First-principles data

Q: What does rev-vdW-DF2 give for Al(CH3)3 adsorbed on Al-terminated Al3Ti(110) precovered with 8.6 Br per nm² (1.4 nm² cell) (remark: the surface itself rearranges; the layer rearranges into a lower form than its reference; an adsorbed state may be short-lived; it may split as it lands; the layer has a lower arrangement that the search missed; may include a further rebuilding of the surface)?
A: The longest Al-C bond length within the adsorbate is 1.98 Å.

Task: estimate the rev-vdW-DF2 result for Al(CH₃)₂Cl(ads) on (Al,Ir)-terminated IrAl(110) with F preadsorbed at 9.8 nm⁻² (1.02 nm² cell) (remark: the surface itself rearranges; the layer rearranges into a higher form than its reference, and a lower one may exist; an adsorbed state may be short-lived; it may split as it lands; the layer has a lower arrangement that the search missed; the search may have missed a lower arrangement of the layer; may include a further rebuilding of the surface).
Answer: longest Al-C bond length within the adsorbate 2.44 Å and Al-Cl bond length within the adsorbate 2.67 Å

Task: estimate the rev-vdW-DF2 result for Al(CH₃)₃ adsorbed on (111)-oriented, Al/Sc-terminated Al₃Sc after prior adsorption of 8.6 CH₃ per nm² (1.16 nm² cell).
Answer: longest Al-C bond length within the adsorbate 1.98 Å